DFT results

Calculations on UCo2Si2 in Fmmm ((001) plane strained biaxially by +1%) with DFT (PBEsol) yield a maximum distance from Si to its first-shell neighbors of 2.349 Å and an ε⊥ (normal to the (001) plane) of -1.297 %.